Computed values

the gas-phase protolysis MnCp2 + CH3OH → Mn(CH3O)Cp + CpH | ωB97X-D3(BJ) | interatomic distance R(Mn-O) of the newly created bond in the first product: 1.83 angstrom | Mayer bond order of the first product's new manganese–oxygen bond: 0.83 | Hirshfeld charge of Mn in the first product: 0.46 e | d(H–C) of the new bond in the second product: 1.11 angstrom | Mayer bond order (MBO) of the newly formed H–C bond in the second product: 0.92